| crystal | symmetry | system | theory | average lateral strain [%] |
|---|---|---|---|---|
| Sn3SeS5 | #146 | -0.75% strain applied along the [11-20] axis | r2SCAN+D3(BJ) | 0.196 |
| Mg2Sr2SiGe | #99 | -1.5% strain applied along the [110] axis | r²SCAN | 0.337 |
| wurtzite silicon carbide | - | -0.8% strain applied along the [1-100] axis | r²SCAN | 0.105 |
| Al2In4P3Sb3 | #156 | +1.6% strain applied along the [11-20] axis | r²SCAN | -0.447 |
| LiSr2AgO4 | P4/mmm | +3% uniaxial strain along [001] | HSE | -0.286 |
| ordered CdS0.6Te0.4 | #119 | -2.25% strain applied along the [001] axis | HSE | 0.894 |
| 2H-BaNiO3 | P63/mmc | -3% uniaxial strain along [0001] | HSE | 0.467 |
| NiPtGe2Si2 | #166 | +2.4% strain applied along the [0001] axis | r²SCAN | -0.988 |
| InHg2AgS4 | #121 | +1% strain applied along the [001] axis | r²SCAN | -0.436 |
| AuLiH2 | #166 | +1.5% strain applied along the [0001] axis | r²SCAN | -0.368 |
| 1T-NbSe2 | P-3m1 | +0.75% uniaxial strain along [1-100] | rVV10 | -0.185 |
| hexagonal WSi2 | P6222 | +0.5% uniaxial strain along [1-100] | r²SCAN | -0.097 |
| AlGa5P4As2 | #156 | +1% strain applied along the [11-20] axis | HSE | -0.207 |
| NiRh3Ca2 | #166 | -1% strain applied along the [1-100] axis | r²SCAN | 0.330 |
| Ni3Ba | #166 | -2% strain applied along the [0001] axis | r²SCAN | 0.183 |
| boron phosphide | #187 | -2% strain applied along the [1-100] axis | r2SCAN+rVV10 | 0.245 |
| Zn3CdSe3Te | #156 | +1.5% strain applied along the [11-20] axis | r²SCAN | -0.443 |
| ordered Mg0.2Cd0.8Te | #160 | +0.75% strain applied along the [1-100] axis | HSE | -0.244 |
| In7N2P4As | #160 | -2.25% strain applied along the [11-20] axis | r²SCAN | 0.657 |
| cinnabar-type cadmium telluride | #152 | +1% strain applied along the [1-100] axis | r²SCAN | -0.297 |
| TiLi2N2 | #164 | +2.4% strain applied along the [1-100] axis | r²SCAN | -0.502 |
| TiSi2C3 | #156 | -3% strain applied along the [0001] axis | r²SCAN | 0.567 |
| TiNbNi2Zn2 | P-3m1 | -2% uniaxial strain along [1-100] | r²SCAN | 0.572 |
| Hf6CNO | #149 | -3% strain applied along the [1-100] axis | r²SCAN | 0.812 |